DFT results

Compound & Symmetry & Case & Method & Remark & Result \\
\hline
NiSi & - & (001)-cut slab, about 8 Å thick, with Al for the outermost Si & PBE & - & mean distance to the nearest neighbour 2.286 Å; height between the outermost atoms 7.181 Å; distance from a replaced site to the nearest atom of the rest of the film 2.335 Å \\
A-type La2O3 & - & (0001) slab, 18.1 Å film & r2SCAN & - & mean distance to the nearest neighbour 2.431 Å; distance between the film's outermost nuclei 16.48 Å; shortest distance between two atoms 2.349 Å \\
AuCuAl4 & I422 & (100) slab, 12.3 Å film & PBEsol & - & mean distance to the nearest neighbour 2.543 Å; distance between the film's outermost nuclei 10.61 Å; shortest distance between two atoms 2.486 Å \\
PbGeBr2I2 & P2/m & isolated sheet, 2 layers & rVV10 & - & mean distance to the nearest neighbour 2.987 Å; height between the outermost atoms 10.61 Å; mean spacing of the layers 6.653 Å \\
K & Im-3m & (110) slab, 3.7 Å film & PBEsol & doubtful & mean distance to the nearest neighbour 4.465 Å; shortest distance between two atoms 4.465 Å \\
β-MoGe2 & I4/mmm & (001) surface, 12.3 Å film & PBEsol & - & mean distance to the nearest neighbour 2.657 Å; distance between the film's outermost nuclei 10.84 Å; shortest distance between two atoms 2.636 Å \\
hexagonal WSi2 & P6_422 & (0001) slab, 11.1 Å film & PBE & - & mean distance to the nearest neighbour 2.506 Å; distance between the film's outermost nuclei 8.995 Å; shortest distance between two atoms 2.441 Å \\
HfTeS2 & P2_1/m & isolated sheet, 1 layer & PBE+D3(BJ) & - & mean distance to the nearest neighbour 2.577 Å; height between the outermost atoms 6.631 Å \\
AuPt & P4/mmm & (110) slab, 9.9 Å film & PBEsol & - & mean distance to the nearest neighbour 2.784 Å; distance between the film's outermost nuclei 8.082 Å; shortest distance between two atoms 2.745 Å \\
PdSeS & P2_1/c & (001) slab, 5.7 Å film & PBEsol & - & mean distance to the nearest neighbour 2.242 Å; distance between the film's outermost nuclei 4.697 Å; shortest distance between two atoms 2.034 Å \\
SnCuO2 & P4mm & isolated sheet, 2 layers & PBE+D3(BJ) & - & mean distance to the nearest neighbour 2.025 Å; height between the outermost atoms 5.924 Å; mean spacing of the layers 4.374 Å \\
In3Se2S & Cm & isolated sheet, 2 layers & r²SCAN+D3(BJ) & - & mean distance to the nearest neighbour 2.594 Å; height between the outermost atoms 13.76 Å; mean spacing of the layers 8.360 Å \\
1T-SnSe2 & P-3m1 & sheet, 3 layers & PBE+D3(BJ) & - & mean distance to the nearest neighbour 2.729 Å; height between the outermost atoms 15.24 Å; mean spacing of the layers 6.020 Å \\
ordered Cd0.5Zn0.5S & R3m & (11-20) slab, 8.0 Å film & PBE & - & mean distance to the nearest neighbour 2.359 Å; distance between the film's outermost nuclei 6.642 Å; shortest distance between two atoms 2.283 Å \\
PtNiGe & I-4m2 & (100) slab, 3.9 Å film & PBE & - & mean distance to the nearest neighbour 2.382 Å; distance between the film's outermost nuclei 2.103 Å; shortest distance between two atoms 2.352 Å \\
ordered InP0.5Sb0.5 & R-3m & (11-20) slab, 6.0 Å film & PBE & - & mean distance to the nearest neighbour 2.750 Å; distance between the film's outermost nuclei 4.143 Å; shortest distance between two atoms 2.626 Å \\
Cu2InAlO4 & P-3m1 & (10-10) slab, 10.6 Å film & r2SCAN & - & mean distance to the nearest neighbour 1.883 Å; distance between the film's outermost nuclei 10.40 Å; shortest distance between two atoms 1.815 Å \\
ZnSnI6 & - & isolated sheet & PBEsol & - & mean distance to the nearest neighbour 2.818 Å; height between the outermost atoms 3.313 Å; lattice constant a 7.076 Å; mean distance from I to its 2 nearest neighbours 2.841 Å \\
Ba3Al2Si2 & Immm & (100) slab, 8.5 Å film & PBEsol & - & mean distance to the nearest neighbour 2.861 Å; distance between the film's outermost nuclei 7.234 Å; shortest distance between two atoms 2.418 Å \\
Ta2Nb2Mo2C3 & C2/m & (001) slab, 7.0 Å film & PBEsol & - & mean distance to the nearest neighbour 2.127 Å; distance between the film's outermost nuclei 4.894 Å; shortest distance between two atoms 2.111 Å \\
Cu2SeTe & Pmm2 & sheet, 1 layer & PBE+D3(BJ) & - & mean distance to the nearest neighbour 2.481 Å; height between the outermost atoms 3.739 Å; lattice constant a 3.068 Å; lattice constant b 3.912 Å \\
SC16 GaAs & - & (001) slab, 10.6 Å film & r2SCAN & - & mean distance to the nearest neighbour 2.399 Å; distance between the film's outermost nuclei 8.967 Å; shortest distance between two atoms 2.371 Å \\
NaSrP & P-62m & (10-10) slab, 6.7 Å film & PBE & - & mean distance to the nearest neighbour 2.898 Å; distance between the film's outermost nuclei 5.428 Å; shortest distance between two atoms 2.847 Å \\
Si2CGe & P3m1 & (11-20) slab, 6.9 Å film & PBE & - & mean distance to the nearest neighbour 2.000 Å; distance between the film's outermost nuclei 6.826 Å; shortest distance between two atoms 1.827 Å \\
L10 PdAu & - & (110) slab, 10.0 Å film & PBEsol & - & mean distance to the nearest neighbour 2.796 Å; distance between the film's outermost nuclei 8.035 Å; shortest distance between two atoms 2.777 Å \\
AuCuIn8 & C222 & (010) surface, 12.2 Å film & PBE & - & mean distance to the nearest neighbour 2.791 Å; distance between the film's outermost nuclei 9.135 Å; shortest distance between two atoms 2.762 Å \\
HfNbCN & R3m & (11-20) surface, 6.4 Å film & PBE & - & mean distance to the nearest neighbour 2.119 Å; distance between the film's outermost nuclei 4.790 Å; shortest distance between two atoms 2.076 Å \\
Fe2Co & Fmmm & (010) surface, 4.0 Å film & PBEsol & - & mean distance to the nearest neighbour 2.357 Å; distance between the film's outermost nuclei 1.944 Å; shortest distance between two atoms 2.286 Å \\
TiAl2 & Cmmm & (010) surface, 6.0 Å film & LDA & - & mean distance to the nearest neighbour 2.689 Å; distance between the film's outermost nuclei 4.157 Å; shortest distance between two atoms 2.644 Å \\
BiSbS3 & C2/m & isolated sheet, 2 layers & PBE+D3(BJ) & - & mean distance to the nearest neighbour 2.567 Å; height between the outermost atoms 15.68 Å; mean spacing of the layers 8.947 Å \\
In & - & (001)-cut slab, about 11 Å thick, with Sn for the outermost In & PBEsol & - & mean distance to the nearest neighbour 3.262 Å; height between the outermost atoms 9.001 Å; distance from a replaced site to the nearest atom of the rest of the film 3.256 Å \\
NaYS2 & R-3m & (11-20) slab, 8.0 Å film & PBE & - & mean distance to the nearest neighbour 2.667 Å; distance between the film's outermost nuclei 6.096 Å; shortest distance between two atoms 2.590 Å \\